Computed values

At the PBE0-D3(BJ)//ωB97X-D3(BJ) level, the gas-phase dissociative ionization e⁻ + AlMe(OH2) → AlMe⁺ + H2O + 2 e⁻ (remark: not checked against measurements) shows an Eth (thermochemical, 0 K) of 7.95 eV.
At the ωB97M-V/SMD//B3LYP-D4 with no outer waters level, [SnCl3(OH)3]2− in water (singlet octahedral complex) shows a Sn charge in Knizia's intrinsic atomic orbital scheme of 1.62 e, an average IAO charge per Cl ligand of -0.60 e, a ⟨q_IAO⟩ of the OH ligands of -0.60 e and a charge of the most positive hydrogen atom in the intrinsic atomic orbital basis of 0.379 e.
According to transition-state theory on ωB97M-V//r²SCAN+rVV10, the reaction O-H* + Ru(EtCp)(NC4H4) → O-Ru(NC4H4)* + EtCpH (Ru(EtCp)(NC4H4) = (ethylcyclopentadienyl)(pyrrolyl)ruthenium) on amorphous SiO2 with 4.1 OH/nm² (supercell area 1.45 nm², p_gas = 10 Pa) (remark: r2SCAN+rVV10 missed its lab check on sticking probabilities; a lower path may exist; one patch of a glass that a learned potential made; the adsorbed and transition states count from slightly different forms of the surface; the reference surface relaxed to a lower form; the slab has a lower form; with estimated vibrations) has a log10 of the rate constant from the adsorbed state in s⁻¹ at 250 °C of -7.2.
At the rev-vdW-DF2 level, Sn in place of one Al atom in the top plane of the Al-terminated γ-TiAl(110) surface (indices of the four-atom cell) shows a vertical position of Sn above the clean surface's outermost atoms of 0.17 Å, a distance of Sn from the ideal lattice position of 0.17 Å, a closest tin–aluminum contact distance of 2.86 Å, a closest tin–titanium contact distance of 2.91 Å, a Bader effective charge of Sn of -0.99 e and a maximum host-atom displacement Δr_max of 0.04 Å.
According to PBE0-D3(BJ)//ωB97X-D3(BJ), gas-phase SbH2(NCO) fragmentation yielding SbH2 and NCO (remark: not checked against measurements) has a bond strength (BDE, 0 K) of 3.15 eV.
At the HSE06 on r²SCAN geometries level, an O atom (neighbours Ga at 1.79 Å (which has 3 O), Zn at 1.90 Å (4 O), In at 2.08 Å (6 O); 3.0 Å from the defect) at an O vacancy (charge +1; the missing O was bonded to 1 In, 1 Ga and 2 Zn; nearest metals Ga at 1.8 Å, In at 2.3 Å, Zn at 2.3 Å, Zn at 2.5 Å and Zn at 3.4 Å) in amorphous In-Ga-Zn oxide (In:Ga:Zn = 4:1:1) (remark: not checked against measurements; a learned potential made the glass; it may ionize in a larger cell; this form is never the stable one in HSE06) shows an isotropic ¹⁷O hyperfine constant a_iso of -51.5 MHz, a smallest-magnitude principal value of the ¹⁷O hyperfine tensor of -42.5 MHz, a ¹⁷O hyperfine tensor eigenvalue of second-largest magnitude of -43.1 MHz and a principal value of A(¹⁷O) with the largest magnitude of -69.0 MHz.
According to CCSD(T)//ωB97X-D3(BJ), the gas-phase dissociative electron attachment e⁻ + GeH2(iPr) → GeH(iPr) + H⁻ (remark: not checked against measurements) has an Eth (thermochemical, 0 K) of 1.69 eV.
According to PBE0-D3(BJ)//ωB97X-D3(BJ), the gas-phase electron-impact dissociative ionization SiH2I + e⁻ → I⁺ + SiH2 + 2e⁻ (remark: not checked against measurements) has an Eth (thermochemical, 0 K) of 12.90 eV.
At the ωB97M-V//ωB97X-D3(BJ) level, dissociative electron attachment to gas-phase SeBr3 yielding Br⁻ and SeBr2 (remark: not checked against measurements) shows an Eth (thermochemical, 0 K) of -2.69 eV.
At the r²SCAN level, Ni at the Σ5 (310)[001] symmetric tilt grain boundary in bcc Mo (replacing Mo, 1.27 solute atoms per nm²) shows a minimum Ni-Mo internuclear distance of 2.50 Å, a Bader charge qB of the Ni impurity of -0.59 e and a solute-induced expansion normal to the boundary (relative to the clean boundary) of -0.05 Å.
According to LAK with a full core hole on r²SCAN geometries, an O atom (neighbours In at 2.11 Å (which has 5 O), In at 2.25 Å (6 O), In at 2.27 Å (6 O), In at 2.39 Å (6 O)) in amorphous InGaZnO4 quenched at 270 K/ps (defect-free quenched configuration #3, spectral broadening 1 eV, measured ZnO peak used as the energy calibration standard) (remark: not checked against measurements; a learned potential made the glass) has a cross section at the 1st of 3 maxima in the O K-edge NEXAFS spectrum of 1.14 Mb, an O K-edge XANES peak height (absolute cross section, 2nd of 3 peaks) of 0.87 Mb and an absolute height of the 3rd of 3 oxygen K-edge absorption peaks of 0.37 Mb.
At the r²SCAN ΔSCF on r²SCAN+rVV10 geometries level, a C atom (in C4H11NSi; bonded to 3 H and C; one of 2 alike) of the adsorbed product of the step N-SiH2(NEt2)* + H → N-SiH2(NEtCHMe)* + H2 (earlier: SiH2(NEt2)2 binds at N-H and loses NEt2 as HNEt2) on NH2- and NH-covered beta-phase Si3N4(0001) (6.0 and 6.0 per nm², respectively) (surface coverage 0.67 nm⁻²) (remark: not checked against measurements; the product may have lower forms) shows a core-level C 1s binding-energy shift (relative to C bonded to 3 H and C in gaseous SiH2(NEt2)2) of -0.86 eV, an initial-state part of the C 1s shift (relative to C bonded to 3 H and C in gaseous SiH2(NEt2)2) of -0.20 eV and a final-state (screening) part of the C 1s shift (relative to C bonded to 3 H and C in gaseous SiH2(NEt2)2) of -0.66 eV.
According to ωB97M-V//ωB97X-D3(BJ), the gas-phase reaction Hf(N(CH3)2)3Cp + SiH(NH2)3 → HfH(N(CH3)2)2Cp + Si(NH2)3(N(CH3)2) (second reactant: a molecular model of a hydride on nitride; surface modeled: silicon nitride) (remark: not checked against measurements) has an enthalpy of the singlet transition state for step 1 of 2 relative to the separated reactants at 298 K of 18.8 kJ mol⁻¹.
According to B3LYP-D4/C-PCM with 12 explicit outer waters, aqueous-phase C10H14N2O8²⁻ (singlet, protonated at amine N ×2; ligand, in any protonation state: ethylenediaminetetraacetate) has an average hydrogen-bond number ⟨NHB⟩ (donor: solute, acceptor: outer waters) of 0.0 and an average number of hydrogen bonds accepted from outer-sphere water molecules of 11.3.
According to r²SCAN, ordered Y-for-Al substitution (1 per 2 Al sites) in AlN in P63mc (wurtzite phase, neutral P3m1 AlYN2 cell with complete (0001) layers of Y, sheared on the (10-10) plane in the [-12-10] direction, remaining stresses relaxed to zero) has a strain normal to the shear plane at 15.7% shear strain of 2.7 %, a strain normal to the shear plane at 17.5% shear strain of 3.2 % and a strain normal to the shear plane at 21% shear strain of 4.1 %.
At the r²SCAN level, wurtzite GaN doped with 25% B on the cation sites (0 GPa, Ga36B12N48 quasirandom supercell, single configuration) (remark: not checked against measurements) shows a kt^2 of 0.0 %.
At the transition-state theory on ωB97M-V//PBE0-D3(BJ) level, the gas-phase reaction Si2Cl6 + HF → SiFCl3 + SiHCl3 (remark: not checked against measurements; the barrier from the reactants' complex may be much higher) shows a decadic logarithm of the rate per molecule (s⁻¹) at T = 200 °C with 100 Pa of the co-reactant of -16.0, a decadic logarithm of the rate per molecule (s⁻¹) at T = 300 °C with 100 Pa of the co-reactant of -12.6 and a decadic logarithm of the rate per molecule (s⁻¹) at T = 400 °C with 100 Pa of the co-reactant of -10.2.
According to ωB97M-V//r²SCAN+rVV10, the reaction H2S(g) → SH* + H* (dissociative adsorption) at two atoms of one trimer (bare As and bare As) on (2×2) reconstruction of clean InAs(111)B (surface cell area 1.92 nm²) (remark: not checked against measurements) has a ΔE_ads before reaction (negative if bound) of -0.27 eV.
According to r²SCAN + Landauer transport, the Ru2Al3 grain boundary (Os2Al3 structure type, asymmetric, 70°, planes (1 0 1)/(-5 -1 -2)) (remark: this method missed its lab check on pure metals' clean boundaries; a form of nearly equal energy has another resistance) has a Sharvin-corrected specific resistance of 2.92 fΩ m², an average reflection probability R for electrons incident from the (1 0 1) grain of 58.2 %, an average reflection probability R for electrons incident from the (-5 -1 -2) grain of 59.3 % and an area-normalized Landauer conductance of 0.2011 ×10¹⁵ S/m².
According to harmonic transition-state theory on rev-vdW-DF2, CHCHC(CC)CHCHCC(ads) → CCHC(CC)CHCHCC(ads) + H(ads) on the Ru(0001) surface (remark: this method missed its lab check on barriers) has a log10 of the forward rate constant in s⁻¹ at 200 °C of 8.8, a log10 of the forward rate constant in s⁻¹ at 300 °C of 9.6, a log10 of the forward rate constant in s⁻¹ at 400 °C of 10.2 and a lg(k_rev/s⁻¹) at 300 °C, site-normalised, unit coverages of 6.3.
At the B2GP-PLYP-D3(BJ)//ωB97X-D3(BJ) level, the reaction GeF3I(g) → GeF3(g) + I(g) (remark: not checked against measurements) shows a bond strength (BDE, 0 K) of 2.77 eV.
At the ωB97M-V/SMD//B3LYP-D4 level, the first transition state in the aqueous cleavage of the Si-N bond of Si(NHSiH3)2F-NHSiH3 (a cluster model of silicon nitride) by water (helped by F⁻) (3 further explicit waters, etchant at 1 mol/L, associative path; at this point: Si-O forms and H transfer) shows a Wiberg bond index of the Si–N bond to the leaving group of 0.78, an IAO atomic charge at the Si centre of 1.82 e, an IAO partial charge of the leaving nitrogen atom of -1.19 e and a WBI of the forming Si–O bond of 0.12.
At the ωB97M-V/C-PCM//B3LYP-D4 level, the aqueous-phase oxidation of GeH2(SiH3)-SiH3 (a model cluster for SiGe) with H2O2 at the Ge-Si bond (stepwise oxidative pathway, 1 M etchant, 3 added explicit waters) (remark: this method missed its lab check; in ωB97M-V/SMD it lies below a neighboring minimum, so is no barrier from that side) shows a free energy of activation from the separated reactants to the first transition state at 25 °C (Si–O bond formation with 2 hydrogen transfers) of 109.5 kJ mol⁻¹.
According to LDA, monoclinic ZrO2 (P21/c) alloyed with Sr and Mo at 6.25% and 6.25% of the metal sites, respectively (0 GPa, Zr28Sr2Mo2O64 quasirandom supercell, single configuration) (remark: not checked against measurements) has a minimum pseudocubic lattice parameter of 5.102 Å, an intermediate pseudocubic lattice parameter of 5.208 Å and a max(apc, bpc, cpc) of 5.233 Å.
According to optB88-vdW//rev-vdW-DF2, WHCp2 adsorbed on W(110) (remark: the same calculation in rev-vdW-DF2 missed its lab check) has a formation energy referenced to solid W and gas-phase CH4 and H2 of 7.92 eV.
According to r²SCAN+rVV10, Gd on the Al site at the 180° domain boundary on the (11-20) plane in wurtzite AlN (armchair-type inversion boundary, defect charge 0, wall area per defect 107 Å²) (remark: not checked against measurements) has an E_bind (defect–wall, positive when attractive) of 0.037 eV and an unsigned energy difference of the defect between the two domains of 0.000 eV.
According to a collision-limit estimate on ωB97M-V//PBE0-D3(BJ), the gas-phase reaction BBr3(OMe2) → BBr3 + Me2O (remark: not checked against measurements) has a log10 of the upper-bound first-order rate constant (s⁻¹) in the high-pressure limit at 200 °C of 11.8 and a log10 of the upper-bound first-order rate constant (s⁻¹) in the high-pressure limit at 300 °C of 12.9.
According to RPBE, the Si adatom on the Si-terminated C54 TiSi2(111) surface (top atoms shifted to the lowest form found in the cut's own cell, with a the shortest axis and c the longest) (remark: the same calculation in r2SCAN missed its lab check on pure metals' adatoms; a lower path may exist; the path runs obliquely to this direction) has a migration barrier parallel to [-110] of 0.60 eV, an effective diffusion barrier along [-110], formation energy plus migration barrier, stoichiometric crystal at 300 °C of 1.20 eV, a migration barrier perpendicular to [-110] of 0.67 eV and a diffusion activation energy normal to [-110], including the defect formation energy, for the stoichiometric crystal at 300 °C of 1.26 eV.
At the r²SCAN with HSE06 band edges level, an As atom occupying an Al lattice site in rhombohedral AlF3 (remark: a further charge may be stable) shows a max. stable charge state q of 2 e and a lowest stable charge state of -3 e.
At the HSE06-D3(BJ)//r²SCAN+rVV10 level, the reaction PH3 → PH2* + H* (opening one of the surface's Si-Si bonds) on (110) face of silicon in which every outermost atom carries one hydrogen atom (1.25 nm² surface unit cell) (remark: not checked against measurements) shows an energy change of reaction from isolated reactants to adsorbed products of 0.20 eV.
According to ωB97X-D3(BJ), the product complex of the gas-phase protolysis Ru(EtCp)(dmpd) + HCl → Ru(EtCp)Cl + Hdmpd (singlet; Hdmpd: 2,4-dimethyl-1,3-pentadiene, dmpd: 2,4-dimethylpentadienyl) has an interatomic distance R(Ru-C) for the bond cleaved during the reaction of 2.14 Å, a Ru-C Mayer bond order (bond broken by the reaction) of 2.38, an interatomic distance R(H-Cl) for the bond cleaved during the reaction of 2.67 Å, a H-Cl Mayer bond order (bond broken by the reaction) of 0.00, a separation of the ruthenium and chlorine atoms between which the reaction forms a bond of 2.39 Å and a Ru-Cl Mayer bond order (bond formed by the reaction) of 0.79.
At the rev-vdW-DF2 level, NiCl* on Si-terminated NiSi2(111) shows a smallest bond length between Ni of the adsorbate and Si of the surface of 2.21 Å, a shortest Ni(adsorbate)–Ni(surface) bond length of 2.54 Å, a smallest bond length between Cl of the adsorbate and Si of the surface of 2.21 Å and a d_Ni–Cl of the adsorbed species of 2.49 Å.